Computed values

compound & space group & system & theory & remark & result & expt. \\
\hline
ScHf$_2$Co$_4$Si$_4$ & C2/m & - & DFT-r2SCAN & - & lattice constant a 7.457 Å; b 12.52 Å; unit-cell parameter c 3.751 Å & - \\
Ni$_4$Cu$_4$Zn (001) surface & I4/mmm & 5.3 Å film & DFT-HSE06 & - & calculated VBM–CBM gap 0.00 eV & - \\
ZrTi3N2 & Amm2 & (010) surface, 10.4 Å film & DFT-PBEsol & - & vacuum work function 3.62 eV & - \\
Ag$_2$In$_3$ & C2/m & - & DFT-r2SCAN & - & V/N 21.6 Å³/atom & - \\
Hf$_2$PtAl$_2$ & P4/mbm & $\mathrm{Ga_{Al}}$ center, 1 in 16 & optB88-vdW & - & electronic DOS in a window of about ±0.4 eV centered on the Fermi energy 0.409 states/eV per atom & - \\
Sr$_6$N$_2$OF$_3$ (010) surface & C2/m & 11.1 Å film & MS1 & - & calculated VBM–CBM gap 0.00 eV & - \\
Sc2ZrPd & P4/mmm & (110) surface, 11.6 Å film & r²SCAN+SOC & - & electronic DOS in a window of about ±0.2 eV centered on the Fermi energy 1.094 states/eV per atom & - \\
IrCo3Ni2 & P3m1 & (11-20) surface, 6.4 Å film & DFT-HSE06 & doubtful: the run may have ended in a false, metastable or unconverged electronic or spin state & net magnetization 1.42 μB per atom & - \\
CoAg$_2$Cu & R3m & - & DFT-HSE06 & - & calculated VBM–CBM gap 0.00 eV & - \\
rhombohedral Ba$_2$BiTaO$_6$ & - & $\mathrm{Co_{Ta}}$ center, 1 in 4 & DFT-PBEsol & doubtful: the moment doesn't fit the electron count, so bands are partly filled on this k-mesh & net spin magnetization integrated over the cell 1.761 Bohr magnetons; largest on-site spin moment 1.561 Bohr magnetons & - \\
CoPdSi$_4$ (11$\bar{2}$0) surface & R$\bar{3}$m & 7.7 Å film & DFT-r2SCAN & - & mean NN distance 2.335 Å; slab thickness between the outermost nuclei 6.064 Å; smallest interatomic separation 2.273 Å & - \\
BeZnGe2As4 & I-4 & - & PET-MAD-S 1.6 (machine-learned potential) & - & ΔH$_f$ -0.23 eV per atom & - \\
Ta$_4$Ga$_2$N & Pbam & - & rev-vdW-DF2 & doubtful: it includes the strain energy of another functional's geometry & ΔH$_f$ -0.54 eV per atom & - \\
FeCo$_4$Ni$_2$ (11$\bar{2}$0) surface & R3m & 3.7 Å film & DFT-PBEsol & - & net magnetization 1.63 μB per atom & - \\
Cs$_2$SrCdCl$_6$ & Fm$\bar{3}$m & neutral $\mathrm{Sr_{i}}$ center, 30-atom cell & DFT-HSE06 & doubtful: the moment doesn't fit the electron count, so bands are partly filled on this k-mesh & calculated largest E$_g$ near the Fermi energy 4.447 eV; calculated E$_{gap}$ (HOMO-LUMO) 0.000 eV; net spin magnetization integrated over the cell 1.5 Bohr magnetons; largest on-site spin moment 0.279 Bohr magnetons & - \\
YRh$_2$Sn & I4/mmm & $\mathrm{Al_{Sn}}$ center, 1 in 8 & DFT-r2SCAN & - & lattice constant a 4.500 Å; unit-cell parameter c 7.043 Å; average distance from the dopant site to its 14 nearest neighbors 3.006 Å; atomic volume change ΔΩ/Ω$_0$ -0.938 % & - \\
Zr$_2$GaC & R3m & $\mathrm{In_{Ga}}$ center, 1 in 7 & DFT-r2SCAN & - & electronic DOS in a window of about ±0.4 eV centered on the Fermi energy 0.366 states/eV per atom & - \\
Nb$_2$V$_3$Al & R$\bar{3}$m & - & MGGAC & - & electronic DOS in a window of about ±0.4 eV centered on the Fermi energy 1.040 states/eV per atom & - \\
Hg$_2$Zn$_5$Te$_7$ & I$\bar{4}$m2 & neutral $\mathrm{Va_{Zn}}$ center (site 1 of 3), 28-atom cell & DFT-HSE06 & - & calculated largest E$_g$ near the Fermi energy 0.962 eV; calculated E$_{gap}$ (HOMO-LUMO) 0.000 eV & - \\
Ti$_3$MoC$_4$ (010) surface & C2/m & 7.6 Å film & DFT-PBEsol & - & vacuum work function 3.98 eV & - \\
ScInZnSe$_3$ & Cmcm & neutral $\mathrm{Va_{In}}$ center, 36-atom cell, from the pure elements & DFT-HSE06 & doubtful: it includes the strain energy of another functional's geometry & ΔE$_f$ 0.99 eV & - \\
V$_{12}$GaCoRh$_2$ & Fm$\bar{3}$ & - & MACE-MPA-0 (machine-learned potential) & - & isotropic aggregate V$_S$ 3.110 km/s; Debye characteristic temperature from elastic data 438.6 K & - \\
LaYAgCu & P4mm & - & DFT-r2SCAN & - & lattice constant a 3.604 Å; unit-cell parameter c 7.394 Å; crystallographic density D$_x$ 6.903 g/cm^3; mean NN distance 3.062 Å; smallest interatomic separation 2.976 Å & - \\
CdCN$_2$ (110) surface & I$\bar{4}$2d & 3.4 Å film & r²SCAN+D3(BJ) & - & CBM depth below vacuum 2.69 eV & - \\
Ag$_2$HgGeS$_3$Te (010) surface & Cm & 4.0 Å film & mBEEF & - & valence band maximum below the vacuum level 6.11 eV & - \\
SrVAlS$_4$ & P4/nbm & - & HISS & - & modulus of rigidity (Hill average) 19.32 GPa; Hill Young's modulus E$_H$ 49.57 GPa; stiffness matrix element C11 60.46 GPa; stiffness matrix element C12 20.40 GPa; stiffness matrix element C13 18.63 GPa; stiffness matrix element C33 120.1 GPa & - \\
ordered CdS$_{0.8}$Te$_{0.2}$ & I$\bar{4}$m2 & $\mathrm{Br_{Te}}$ center, 1 in 5 & DFT-r2SCAN & - & calculated largest E$_g$ near the Fermi energy 1.153 eV; calculated E$_{gap}$ (HOMO-LUMO) 0.000 eV & CdS0.8Te0.2 (alloy, wurtzite, P63mc): optical gap = 2.0 eV (film, direct allowed transition, optical transmission) \\
Cu3AsS4 & P-43m & - & DFT-HSE06 & - & electronic DOS in a window of about ±0.4 eV centered on the Fermi energy 0.138 states/eV per atom & - \\
BaVO$_3$ & R$\bar{3}$m & - & MACE-MPA-0 (machine-learned potential) & - & V/N 12.9 Å³/atom & - \\
Zr$_4$FeCo & I422 & neutral $\mathrm{Va_{Fe}}$ center, 24-atom cell, from the pure elements & r²SCAN+rVV10 & - & ΔE$_f$ 1.21 eV & - \\
HgTe & P3221 & Al substituting for Hg, 1 in 12 & WC & doubtful: it includes the strain energy of another functional's geometry & substitutional energy -0.22 eV & - \\
Ba2Sr3Pd & Immm & - & rev-vdW-DF2 & - & electronic DOS in a window of about ±0.2 eV centered on the Fermi energy 0.914 states/eV per atom & - \\